DFT results

triclinic C10H14LiN5O3 (No. 2)
functional: r²SCAN+rVV10 shifted to the HSE06 gap
refractive index at 589 nm (at 65° from c): 1.48
refractive index at 589 nm (at 22° from b): 1.67
refractive index at 589 nm (at 25° from a): 1.73